Relaxed structures from a DFT study of Bi at the coincidence interface of Cu(111) with Si-terminated 3C-SiC(111)

They can include metastable forms and reference structures, such as a clean host or a free molecule. Learned potentials proposed many of the starting structures, and made any amorphous part.

A periodic cell (BiC36Cu90Si36), relaxed in r2SCAN with the first 31 atoms held:
163
Lattice="8.8487 2.1895 0 -6.3205 6.5684 0 0 0 24.6907" pbc="T T T"
Si -6.311 6.565 21.035
Si -2.102 2.193 21.056
Si 0.854 2.906 21.062
Si 3.801 3.646 21.059
Si -4.214 4.379 21.062
Si -1.255 5.106 21.078
Si 1.691 5.828 21.056
Si -3.354 7.295 21.056
Si -0.404 8.031 21.062
C 4.23 1.941 21.624
C 2.111 4.128 21.624
C 5.064 4.869 21.624
C 1.278 1.195 21.674
C 7.186 2.686 21.674
C -0.829 3.401 21.689
C -2.945 5.589 21.689
C 0.008 6.327 21.689
C 2.941 7.057 21.674
Cu 1.317 2.078 23.549
Cu -1.25 2.238 23.498
Cu 6.401 2.279 23.549
Cu -0.014 4.308 23.487
Cu -2.566 4.429 23.487
Cu -3.741 6.535 23.498
Cu 1.226 6.544 23.498
Cu -6.311 6.565 23.499
Cu -1.185 6.579 23.487
Cu 3.686 6.581 23.549
Cu 3.895 2.175 23.578
Cu 2.481 4.3 23.578
Cu 5.029 4.463 23.578
Cu -0.005 1.452 0.886
Cu 2.559 1.46 0.895
Cu 5.102 1.458 0.889
Cu 1.258 3.618 0.888
Cu 3.804 3.648 0.906
Cu -1.276 3.652 0.865
Cu 6.32 3.665 0.896
Cu 0.018 5.814 0.865
Cu 2.53 5.819 0.895
Cu -5.041 5.855 0.885
Cu -2.501 5.854 0.864
Cu 5.05 5.867 0.887
Cu 1.288 8.015 0.886
Cu 1.284 0.729 2.936
Cu -2.519 2.93 2.934
Cu 0.007 2.914 2.935
Cu 2.544 2.915 2.946
Cu 5.076 2.919 2.947
Cu 7.599 2.921 2.936
Cu -3.775 5.118 2.934
Cu -1.248 5.107 2.932
Cu 1.274 5.098 2.934
Cu 3.806 5.111 2.946
Cu -2.498 7.296 2.933
Cu 0.025 7.292 2.934
Cu 2.544 7.296 2.935
Cu -1.252 2.198 4.984
Cu 1.285 2.18 4.981
Cu 3.821 2.185 4.984
Cu 6.344 2.193 4.982
Cu -2.514 4.386 4.995
Cu 0.015 4.368 4.995
Cu 2.541 4.368 4.983
Cu 5.071 4.386 4.984
Cu -6.301 6.567 4.968
Cu -3.761 6.567 4.981
Cu -1.233 6.567 4.995
Cu 1.279 6.556 4.982
Cu 3.804 6.567 4.981
Cu 0.012 1.458 7.008
Cu 2.582 1.462 7.026
Cu 5.108 1.469 7.044
Cu 1.283 3.617 7.044
Cu 3.815 3.647 7.03
Cu 6.325 3.673 7.027
Cu -5.026 5.847 7.008
Cu 2.54 5.808 7.026
Cu 5.057 5.856 7.044
Cu 1.294 8.017 7.007
Cu -1.259 3.657 7.058
Cu 0.028 5.816 7.057
Cu -2.486 5.851 7.058
Cu 1.343 0.785 9.005
Cu 7.535 2.936 9.004
Cu 2.577 7.223 9.005
Cu -0.021 2.919 9.088
Cu 2.577 2.924 9.107
Cu 5.066 2.936 9.106
Cu -2.56 2.957 9.114
Cu 1.289 5.037 9.112
Cu -3.74 5.15 9.086
Cu 3.815 5.085 9.106
Cu -2.44 7.33 9.114
Cu 0.049 7.256 9.086
Cu -1.235 5.108 9.154
Cu -1.374 2.247 11.149
Cu 1.303 6.422 11.145
Cu 3.974 6.486 11.148
Cu -3.653 6.659 11.147
Cu 6.191 2.097 11.151
Cu 1.284 2.365 11.153
Bi -6.298 6.566 11.184
Cu 3.77 2.219 11.318
Cu 5.081 4.327 11.32
Cu -2.485 4.418 11.257
Cu -0.014 4.373 11.261
Cu 2.602 4.407 11.312
Cu -1.217 6.535 11.259
Si -2.099 2.184 13.447
Si 0.846 2.935 13.444
Si -4.185 4.37 13.444
Si -1.255 5.105 13.429
Si 1.696 5.832 13.446
Si -3.361 7.297 13.448
Si -0.426 8.009 13.444
Si 3.801 3.646 13.463
Si -6.311 6.564 13.758
C 1.287 1.237 14.15
C 4.219 1.942 14.12
C 7.144 2.671 14.149
C -0.838 3.403 14.116
C 2.117 4.135 14.12
C 5.068 4.859 14.12
C -2.937 5.594 14.115
C 0.009 6.316 14.115
C 2.973 7.026 14.149
Si 1.283 1.228 16.041
Si 4.22 1.942 16.017
Si 7.155 2.673 16.041
Si -0.836 3.404 16.009
Si 2.117 4.134 16.017
Si 5.067 4.86 16.017
Si -2.938 5.592 16.009
Si 0.008 6.319 16.009
Si 2.966 7.035 16.041
C -0.416 1.701 16.641
C -2.52 3.891 16.641
C 0.429 4.617 16.641
C -4.623 6.08 16.641
C -1.675 6.808 16.641
C 1.273 7.534 16.641
C 2.542 2.436 16.653
C 5.478 3.16 16.652
C 3.384 5.341 16.653
Si -0.414 1.702 18.531
Si 2.54 2.43 18.543
Si 5.484 3.161 18.543
Si -2.521 3.892 18.538
Si 0.429 4.616 18.538
Si 3.38 5.346 18.543
Si -4.623 6.078 18.531
Si -1.673 6.808 18.538
Si 1.272 7.536 18.531
C -6.311 6.565 19.146
C -2.094 2.189 19.156
C 0.849 2.91 19.158
C 3.801 3.646 19.156
C -4.209 4.381 19.158
C -1.255 5.105 19.17
C 1.69 5.837 19.156
C -3.361 7.29 19.156
C -0.406 8.026 19.158

A periodic cell (BiC36Cu90Si36), relaxed in r2SCAN with the first 31 atoms held:
163
Lattice="8.8487 2.1895 0 -6.3205 6.5684 0 0 0 24.6907" pbc="T T T"
Si -6.311 6.565 21.035
Si -2.102 2.193 21.056
Si 0.854 2.906 21.062
Si 3.801 3.646 21.059
Si -4.214 4.379 21.062
Si -1.255 5.106 21.078
Si 1.691 5.828 21.056
Si -3.354 7.295 21.056
Si -0.404 8.031 21.062
C 4.23 1.941 21.624
C 2.111 4.128 21.624
C 5.064 4.869 21.624
C 1.278 1.195 21.674
C 7.186 2.686 21.674
C -0.829 3.401 21.689
C -2.945 5.589 21.689
C 0.008 6.327 21.689
C 2.941 7.057 21.674
Cu 1.317 2.078 23.549
Cu -1.25 2.238 23.498
Cu 6.401 2.279 23.549
Cu -0.014 4.308 23.487
Cu -2.566 4.429 23.487
Cu -3.741 6.535 23.498
Cu 1.226 6.544 23.498
Cu -6.311 6.565 23.499
Cu -1.185 6.579 23.487
Cu 3.686 6.581 23.549
Cu 3.895 2.175 23.578
Cu 2.481 4.3 23.578
Cu 5.029 4.463 23.578
Cu 0.018 1.414 0.886
Cu 2.583 1.421 0.892
Cu 5.125 1.422 0.887
Cu -1.252 3.614 0.867
Cu 1.282 3.579 0.888
Cu 3.828 3.61 0.906
Cu 6.348 3.628 0.902
Cu -5.014 5.816 0.886
Cu -2.476 5.82 0.86
Cu 0.045 5.778 0.862
Cu 2.558 5.781 0.894
Cu 5.08 5.828 0.892
Cu 1.316 7.976 0.883
Cu 1.333 0.655 2.934
Cu 0.054 2.836 2.934
Cu 2.592 2.839 2.944
Cu 7.652 2.844 2.944
Cu -2.466 2.853 2.949
Cu -3.716 5.045 2.931
Cu -1.199 5.037 2.923
Cu 1.324 5.023 2.93
Cu 3.858 5.036 2.947
Cu -2.451 7.228 2.931
Cu 0.078 7.223 2.927
Cu 2.602 7.222 2.932
Cu 5.127 2.847 2.95
Cu -1.176 2.077 5.002
Cu 1.352 2.066 4.979
Cu 3.89 2.082 4.987
Cu 6.418 2.086 4.994
Cu -2.426 4.276 5.001
Cu 0.087 4.258 4.979
Cu 2.617 4.258 4.978
Cu 5.145 4.276 5
Cu -3.682 6.459 4.976
Cu -1.157 6.467 4.977
Cu 1.361 6.452 4.964
Cu 3.896 6.46 4.975
Cu 2.628 8.642 4.976
Cu 0.112 1.291 7.034
Cu 2.663 1.304 7.028
Cu 5.179 1.335 7.043
Cu 1.377 3.463 7.016
Cu 3.904 3.507 7.047
Cu -4.902 5.701 7.006
Cu -2.367 5.712 7.045
Cu 0.135 5.678 7.013
Cu 2.657 5.687 7.001
Cu 1.392 7.878 7.008
Cu -1.143 3.494 7.07
Cu 6.426 3.518 7.064
Cu 5.185 5.709 7.053
Cu 1.432 4.827 9.005
Cu 0.114 7.121 9.017
Cu 2.754 7.157 8.99
Cu 1.427 0.563 9.077
Cu 0.13 2.68 9.11
Cu 2.68 2.696 9.086
Cu 7.69 2.733 9.08
Cu 5.169 2.759 9.146
Cu -1.092 4.907 9.116
Cu 3.965 4.939 9.084
Cu -3.58 4.977 9.08
Cu -2.361 7.139 9.135
Cu -2.398 2.758 9.153
Cu 4.174 6.392 11.116
Cu -6.134 6.468 11.115
Cu -1.146 1.932 11.206
Cu 6.388 1.946 11.172
Cu 0.137 4.024 11.213
Cu 2.902 4 11.158
Cu -1.178 6.281 11.229
Bi 1.536 6.288 11.182
Cu -3.65 6.421 11.199
Cu 1.432 2.007 11.251
Cu 5.29 4.15 11.301
Cu -2.309 4.162 11.262
Cu 3.98 1.897 11.415
Si -2.12 2.218 13.439
Si 0.818 2.972 13.442
Si -4.213 4.414 13.436
Si -1.29 5.136 13.44
Si -0.011 0.059 13.452
Si 2.921 0.767 13.46
Si 5.861 1.494 13.474
Si 3.784 3.684 13.452
Si 1.673 5.887 13.746
C 1.247 1.269 14.119
C 4.186 1.981 14.13
C 7.145 2.703 14.115
C -0.864 3.44 14.12
C 2.098 4.159 14.144
C 5.045 4.899 14.114
C -2.966 5.634 14.12
C 2.961 7.115 14.148
C -0.042 6.361 14.16
Si 1.254 1.25 16.012
Si 4.201 1.971 16.025
Si 7.153 2.697 16.008
Si -0.855 3.429 16.012
Si 2.103 4.151 16.046
Si 5.051 4.888 16.011
Si -2.959 5.623 16.013
Si -0.025 6.351 16.05
Si 2.956 7.094 16.038
C -0.432 1.725 16.634
C 5.471 3.184 16.639
C -2.537 3.918 16.64
C 3.368 5.378 16.645
C -4.636 6.118 16.646
C 1.258 7.564 16.643
C 2.52 2.451 16.654
C 0.411 4.641 16.651
C -1.702 6.837 16.659
Si -0.423 1.715 18.526
Si 2.528 2.443 18.545
Si 5.478 3.176 18.534
Si -2.531 3.907 18.538
Si 0.418 4.63 18.546
Si 3.371 5.364 18.539
Si -4.633 6.098 18.534
Si -1.687 6.825 18.549
Si 1.263 7.554 18.532
C 0 0.011 19.147
C 3.794 3.66 19.15
C 2.949 0.736 19.163
C 5.906 1.472 19.159
C -2.101 2.202 19.153
C 0.84 2.921 19.159
C -4.217 4.396 19.158
C -1.265 5.119 19.173
C 1.682 5.852 19.155

A periodic cell (BiC36Cu90Si36), relaxed in r2SCAN with the first 31 atoms held:
163
Lattice="8.8487 2.1895 0 -6.3205 6.5684 0 0 0 24.6907" pbc="T T T"
Si -6.311 6.565 21.035
Si -2.102 2.193 21.056
Si 0.854 2.906 21.062
Si 3.801 3.646 21.059
Si -4.214 4.379 21.062
Si -1.255 5.106 21.078
Si 1.691 5.828 21.056
Si -3.354 7.295 21.056
Si -0.404 8.031 21.062
C 4.23 1.941 21.624
C 2.111 4.128 21.624
C 5.064 4.869 21.624
C 1.278 1.195 21.674
C 7.186 2.686 21.674
C -0.829 3.401 21.689
C -2.945 5.589 21.689
C 0.008 6.327 21.689
C 2.941 7.057 21.674
Cu 1.317 2.078 23.549
Cu -1.25 2.238 23.498
Cu 6.401 2.279 23.549
Cu -0.014 4.308 23.487
Cu -2.566 4.429 23.487
Cu -3.741 6.535 23.498
Cu 1.226 6.544 23.498
Cu -6.311 6.565 23.499
Cu -1.185 6.579 23.487
Cu 3.686 6.581 23.549
Cu 3.895 2.175 23.578
Cu 2.481 4.3 23.578
Cu 5.029 4.463 23.578
Cu -0.029 1.502 0.884
Cu 2.539 1.508 0.899
Cu 5.081 1.502 0.898
Cu -1.299 3.698 0.859
Cu 1.237 3.668 0.888
Cu 3.784 3.696 0.906
Cu 6.301 3.709 0.894
Cu -5.065 5.904 0.882
Cu -2.524 5.903 0.86
Cu -0.001 5.863 0.865
Cu 2.509 5.868 0.895
Cu 5.03 5.914 0.884
Cu 1.264 8.062 0.892
Cu 1.233 0.826 2.932
Cu -2.561 3.021 2.928
Cu -0.038 3.013 2.927
Cu 2.507 3.008 2.945
Cu 7.556 3.012 2.94
Cu -3.822 5.214 2.925
Cu -1.291 5.205 2.917
Cu 1.24 5.193 2.934
Cu 3.77 5.205 2.946
Cu -2.543 7.387 2.942
Cu -0.014 7.382 2.949
Cu 2.502 7.39 2.941
Cu 5.039 3.01 2.95
Cu -0.049 0.134 4.983
Cu -1.314 2.336 4.974
Cu 1.218 2.326 4.967
Cu 3.763 2.322 4.989
Cu 6.29 2.324 5.001
Cu -2.58 4.53 4.966
Cu -0.047 4.522 4.974
Cu 2.492 4.509 4.982
Cu 5.02 4.519 4.987
Cu -3.842 6.709 4.975
Cu -1.302 6.706 5.003
Cu 1.225 6.69 5.002
Cu 3.742 6.703 4.985
Cu -0.065 1.643 7.002
Cu 2.479 1.65 7.013
Cu 1.199 3.827 7.01
Cu 3.763 3.834 7.035
Cu 6.275 3.843 7.041
Cu -1.353 3.863 7.004
Cu -5.122 6.009 7.022
Cu -2.602 6.046 7.035
Cu 4.987 6.036 7.029
Cu 1.216 8.19 7.047
Cu 5.025 1.652 7.065
Cu -0.06 6.017 7.069
Cu 2.472 5.99 7.055
Cu 1.198 0.907 9.003
Cu -0.177 3.183 8.987
Cu 2.507 3.185 9.017
Cu 3.749 1.004 9.098
Cu 7.51 3.108 9.069
Cu -2.644 3.176 9.078
Cu 5.027 3.172 9.138
Cu 1.18 5.321 9.117
Cu 3.745 5.338 9.125
Cu -3.86 5.354 9.103
Cu -1.388 5.384 9.099
Cu -0.052 7.508 9.146
Cu 2.471 7.473 9.096
Cu -0.091 0.152 11.117
Cu -1.564 2.379 11.108
Cu 6.231 2.399 11.232
Bi 1.08 2.529 11.179
Cu 3.76 2.564 11.225
Cu -0.217 4.823 11.168
Cu 2.488 4.827 11.248
Cu -3.79 6.845 11.157
Cu 1.198 6.84 11.238
Cu 3.803 6.882 11.22
Cu -2.607 4.654 11.262
Cu -1.371 6.921 11.263
Cu 4.935 4.677 11.402
Si 6.767 4.315 13.441
Si -1.222 5.06 13.43
Si 1.719 5.801 13.445
Si -0.4 7.97 13.44
Si 3.823 3.606 13.471
Si -4.165 4.331 13.456
Si -3.322 7.234 13.46
Si 2.555 8.688 13.452
Si 0.873 2.861 13.747
C 4.241 1.9 14.124
C 7.19 2.62 14.11
C -0.836 3.357 14.143
C 5.091 4.818 14.123
C -2.903 5.539 14.125
C 0.033 6.275 14.118
C 2.993 6.999 14.119
C 1.304 1.135 14.157
C 2.146 4.104 14.154
Si 1.294 1.16 16.044
Si 4.238 1.911 16.018
Si 7.184 2.636 16.003
Si -0.833 3.37 16.041
Si 5.082 4.828 16.021
Si -2.918 5.556 16.017
Si 0.026 6.29 16.01
Si 2.98 7.016 16.011
Si 2.139 4.11 16.051
C -0.4 1.663 16.64
C 2.551 2.396 16.649
C 5.503 3.127 16.64
C -4.604 6.035 16.65
C -1.658 6.777 16.643
C 1.292 7.506 16.631
C -2.511 3.859 16.657
C 0.441 4.588 16.65
C 3.401 5.323 16.653
Si -0.405 1.68 18.531
Si 2.548 2.409 18.542
Si 5.497 3.142 18.535
Si -2.514 3.873 18.549
Si 0.436 4.599 18.545
Si 3.389 5.331 18.544
Si -4.614 6.055 18.535
Si -1.664 6.791 18.539
Si 1.282 7.519 18.524
C 2.546 8.736 19.146
C -2.085 2.171 19.157
C 0.857 2.892 19.158
C 3.81 3.629 19.15
C -1.249 5.09 19.174
C 1.698 5.823 19.155
C 4.647 6.553 19.165
C -3.354 7.272 19.157
C -0.396 8.01 19.156

A periodic cell (BiC36Cu90Si36), relaxed in r2SCAN with the first 31 atoms held:
163
Lattice="8.8487 2.1895 0 -6.3205 6.5684 0 0 0 24.6907" pbc="T T T"
Si -6.311 6.565 21.035
Si -2.102 2.193 21.056
Si 0.854 2.906 21.062
Si 3.801 3.646 21.059
Si -4.214 4.379 21.062
Si -1.255 5.106 21.078
Si 1.691 5.828 21.056
Si -3.354 7.295 21.056
Si -0.404 8.031 21.062
C 4.23 1.941 21.624
C 2.111 4.128 21.624
C 5.064 4.869 21.624
C 1.278 1.195 21.674
C 7.186 2.686 21.674
C -0.829 3.401 21.689
C -2.945 5.589 21.689
C 0.008 6.327 21.689
C 2.941 7.057 21.674
Cu 1.317 2.078 23.549
Cu -1.25 2.238 23.498
Cu 6.401 2.279 23.549
Cu -0.014 4.308 23.487
Cu -2.566 4.429 23.487
Cu -3.741 6.535 23.498
Cu 1.226 6.544 23.498
Cu -6.311 6.565 23.499
Cu -1.185 6.579 23.487
Cu 3.686 6.581 23.549
Cu 3.895 2.175 23.578
Cu 2.481 4.3 23.578
Cu 5.029 4.463 23.578
Cu -0.007 1.44 0.887
Cu 2.559 1.445 0.892
Cu 5.104 1.442 0.889
Cu -1.275 3.64 0.861
Cu 1.259 3.607 0.887
Cu 3.807 3.634 0.903
Cu 6.325 3.65 0.898
Cu -5.042 5.841 0.888
Cu -2.502 5.842 0.861
Cu 0.021 5.803 0.863
Cu 2.533 5.808 0.896
Cu 5.055 5.853 0.888
Cu 1.29 8.001 0.894
Cu 1.281 0.704 2.934
Cu -2.508 2.902 2.933
Cu 0.008 2.894 2.929
Cu 2.546 2.89 2.937
Cu 5.083 2.891 2.943
Cu 7.606 2.893 2.949
Cu -3.773 5.088 2.929
Cu -1.248 5.089 2.919
Cu 1.28 5.079 2.933
Cu 3.813 5.086 2.942
Cu -2.502 7.272 2.929
Cu 0.026 7.267 2.943
Cu 2.549 7.27 2.948
Cu 1.283 2.149 4.968
Cu -1.232 2.162 4.996
Cu 3.827 2.15 4.971
Cu 6.353 2.156 5.001
Cu -2.501 4.349 4.987
Cu 2.551 4.341 4.97
Cu 0.009 4.355 4.974
Cu 5.1 4.352 4.972
Cu -3.766 6.515 4.969
Cu -1.241 6.538 4.996
Cu 1.285 6.526 5
Cu 3.816 6.523 4.992
Cu 2.556 8.716 4.997
Cu 0.029 1.405 7.036
Cu 2.567 1.364 6.968
Cu 1.246 3.613 6.979
Cu 3.871 3.632 6.972
Cu 6.367 3.619 7.047
Cu -5.024 5.773 7.038
Cu 2.55 5.781 7.044
Cu 5.093 5.805 7.046
Cu 1.299 7.976 7.043
Cu 5.103 1.422 7.056
Cu -1.245 3.612 7.06
Cu -2.492 5.787 7.056
Cu 0.013 5.798 7.061
Cu 1.247 0.586 9.1
Cu -0.091 2.828 9.137
Cu 7.62 2.839 9.095
Cu -2.532 2.883 9.136
Cu 5.216 2.874 9.149
Cu -3.74 5.081 9.13
Cu 1.233 5.105 9.127
Cu 3.876 5.155 9.133
Cu -2.39 7.152 9.143
Cu 0.062 7.232 9.128
Cu 2.562 7.224 9.095
Bi 2.593 2.855 9.245
Cu -1.228 5.019 9.165
Cu 2.526 8.672 11.134
Cu 6.335 2.03 11.211
Cu -1.358 2.071 11.184
Cu 1.35 6.458 11.186
Cu 3.874 6.538 11.208
Cu -3.756 6.557 11.21
Cu -2.515 4.321 11.271
Cu -0.008 4.263 11.29
Cu 5.049 4.293 11.346
Cu -1.195 6.435 11.265
Cu 1.146 2.076 11.369
Cu 3.885 2.056 11.589
Cu 2.532 4.358 11.553
Si -1.263 5.117 13.439
Si 0.001 0.01 13.459
Si 2.929 0.74 13.485
Si -2.099 2.189 13.456
Si 0.837 2.954 13.504
Si 3.809 3.662 13.524
Si -4.188 4.385 13.456
Si 1.707 5.853 13.476
Si -0.427 8.016 13.471
C 1.253 1.233 14.137
C 4.215 1.945 14.146
C 7.16 2.674 14.115
C -0.851 3.42 14.131
C 5.075 4.877 14.137
C -2.941 5.609 14.124
C 0.009 6.322 14.121
C 2.97 7.067 14.119
C 2.115 4.151 14.156
Si 1.264 1.225 16.023
Si 4.217 1.949 16.037
Si 7.166 2.677 16.01
Si -0.842 3.414 16.022
Si 2.116 4.145 16.042
Si 5.068 4.872 16.03
Si -2.942 5.603 16.018
Si 0.008 6.326 16.017
Si 2.963 7.062 16.011
C -0.423 1.708 16.639
C 5.485 3.166 16.646
C 3.382 5.362 16.649
C -4.628 6.09 16.64
C -1.675 6.813 16.649
C 1.273 7.544 16.633
C 2.531 2.436 16.652
C -2.523 3.903 16.652
C 0.425 4.625 16.652
Si -0.417 1.705 18.529
Si 2.536 2.432 18.542
Si 5.487 3.165 18.539
Si -2.523 3.898 18.545
Si 0.427 4.621 18.545
Si 3.378 5.355 18.54
Si -4.627 6.084 18.529
Si -1.674 6.812 18.544
Si 1.272 7.542 18.525
C -6.313 6.569 19.146
C -2.095 2.193 19.157
C 0.846 2.912 19.159
C 3.8 3.65 19.151
C -4.211 4.387 19.161
C -1.256 5.11 19.176
C 1.689 5.843 19.156
C -3.363 7.293 19.157
C -0.405 8.03 19.158

A periodic cell (BiC36Cu90Si36), relaxed in r2SCAN with the first 31 atoms held:
163
Lattice="8.8487 2.1895 0 -6.3205 6.5684 0 0 0 24.6907" pbc="T T T"
Si -6.311 6.565 21.035
Si -2.102 2.193 21.056
Si 0.854 2.906 21.062
Si 3.801 3.646 21.059
Si -4.214 4.379 21.062
Si -1.255 5.106 21.078
Si 1.691 5.828 21.056
Si -3.354 7.295 21.056
Si -0.404 8.031 21.062
C 4.23 1.941 21.624
C 2.111 4.128 21.624
C 5.064 4.869 21.624
C 1.278 1.195 21.674
C 7.186 2.686 21.674
C -0.829 3.401 21.689
C -2.945 5.589 21.689
C 0.008 6.327 21.689
C 2.941 7.057 21.674
Cu 1.317 2.078 23.549
Cu -1.25 2.238 23.498
Cu 6.401 2.279 23.549
Cu -0.014 4.308 23.487
Cu -2.566 4.429 23.487
Cu -3.741 6.535 23.498
Cu 1.226 6.544 23.498
Cu -6.311 6.565 23.499
Cu -1.185 6.579 23.487
Cu 3.686 6.581 23.549
Cu 3.895 2.175 23.578
Cu 2.481 4.3 23.578
Cu 5.029 4.463 23.578
Cu 0.009 1.442 0.885
Cu 2.573 1.448 0.891
Cu 5.118 1.444 0.884
Cu -1.264 3.638 0.862
Cu 1.271 3.608 0.892
Cu 3.819 3.636 0.908
Cu 6.338 3.649 0.894
Cu -5.028 5.842 0.888
Cu -2.489 5.842 0.86
Cu 0.035 5.799 0.862
Cu 2.545 5.806 0.904
Cu 5.065 5.853 0.891
Cu 1.307 8 0.886
Cu 1.311 0.712 2.933
Cu -2.493 2.893 2.932
Cu 0.029 2.895 2.934
Cu 2.571 2.895 2.946
Cu 5.108 2.891 2.942
Cu 7.637 2.893 2.934
Cu -3.75 5.092 2.93
Cu -1.224 5.079 2.917
Cu 1.302 5.074 2.948
Cu -2.472 7.273 2.921
Cu 0.059 7.262 2.925
Cu 3.835 5.084 2.958
Cu 2.578 7.272 2.95
Cu -1.208 2.157 4.989
Cu 1.31 2.166 4.974
Cu 3.861 2.157 4.97
Cu 6.411 2.157 4.966
Cu -2.474 4.322 4.972
Cu 0.048 4.343 5
Cu 2.583 4.336 5.006
Cu 5.112 4.333 4.998
Cu -6.242 6.536 4.988
Cu -3.724 6.533 4.963
Cu -1.19 6.527 4.963
Cu 1.331 6.526 5.001
Cu 3.855 6.527 5.004
Cu 0.064 1.416 7.034
Cu 2.566 1.439 6.968
Cu 5.199 1.443 6.96
Cu 6.401 3.614 7.039
Cu -2.44 5.741 6.969
Cu -4.965 5.789 7.033
Cu 1.373 7.982 7.031
Cu -1.194 3.594 7.068
Cu 1.321 3.601 7.063
Cu 3.862 3.602 7.066
Cu 0.087 5.785 7.059
Cu 2.606 5.779 7.06
Cu 5.125 5.774 7.065
Cu 1.257 0.668 9.1
Cu 0.08 2.819 9.138
Cu -2.441 2.881 9.148
Cu 7.654 2.86 9.091
Cu 5.207 2.98 9.148
Cu -3.729 4.977 9.132
Cu 1.37 5.026 9.138
Cu 0.249 7.218 9.127
Cu 2.662 7.22 9.092
Cu 2.561 2.944 9.161
Cu -1.087 4.947 9.185
Cu 3.872 5.043 9.16
Bi -2.391 7.261 9.207
Cu 2.571 8.664 11.125
Cu 6.396 2.031 11.218
Cu -1.237 2.07 11.193
Cu 1.449 6.414 11.178
Cu 3.943 6.488 11.207
Cu 1.31 2.106 11.252
Cu 0.132 4.229 11.28
Cu -2.412 4.308 11.293
Cu 2.667 4.276 11.337
Cu 5.164 4.279 11.336
Cu -3.791 6.482 11.348
Cu -1.046 6.4 11.42
Cu 3.888 2.099 11.604
Si 6.74 4.377 13.449
Si -0.008 0.009 13.454
Si 2.918 0.743 13.516
Si 0.83 2.95 13.463
Si 3.791 3.668 13.508
Si -4.198 4.398 13.467
Si -1.277 5.116 13.476
Si 1.695 5.851 13.463
Si -0.443 8.012 13.476
C 1.236 1.24 14.134
C 4.204 1.953 14.149
C 7.149 2.672 14.11
C -0.857 3.414 14.125
C 2.102 4.151 14.134
C 5.063 4.879 14.126
C 0.003 6.321 14.137
C 2.957 7.068 14.118
C -2.951 5.61 14.154
Si 1.252 1.229 16.02
Si 4.209 1.952 16.04
Si 7.157 2.676 16.007
Si -0.849 3.411 16.02
Si 2.106 4.144 16.028
Si 5.059 4.872 16.025
Si -2.951 5.604 16.035
Si 0.001 6.327 16.025
Si 2.953 7.063 16.01
C -0.432 1.707 16.639
C 2.522 2.438 16.649
C 5.478 3.167 16.645
C 0.418 4.623 16.65
C 3.372 5.36 16.643
C -4.639 6.093 16.642
C 1.266 7.546 16.637
C -2.53 3.9 16.653
C -1.683 6.817 16.656
Si -0.422 1.705 18.529
Si 2.53 2.433 18.54
Si 5.482 3.166 18.539
Si -2.527 3.896 18.546
Si 0.423 4.62 18.544
Si 3.373 5.354 18.537
Si -4.633 6.085 18.53
Si -1.678 6.814 18.547
Si 1.268 7.543 18.527
C 0.003 0.001 19.148
C 3.796 3.651 19.15
C 5.911 1.463 19.159
C -2.099 2.193 19.159
C 0.842 2.912 19.159
C -4.215 4.387 19.159
C -1.26 5.11 19.175
C 1.685 5.843 19.155
C -3.368 7.294 19.157
